{"formula": "AgCrSe2", "sg": "R3m", "case": "+0.5% isotropic strain within the (0001) plane", "expt.": "unstrained AgCrSe2 (R3m): ordered moment = 2.55 μB (for Cr, powder neutron diffraction)", "xc": "PBE0", "largest spin moment on one atom [μB]": 3.030}
{"formula": "La2MnCoSi2", "sg": "P-4m2", "xc": "SevenNet-0 (machine-learned potential)", "shear modulus (Hill average) [GPa]": 21.14, "Young's modulus (Hill average) [GPa]": 57.26, "elastic constant C11 [GPa]": 102.1, "elastic constant C12 [GPa]": 45.63, "elastic constant C13 [GPa]": 57.06, "elastic constant C33 [GPa]": 71.79}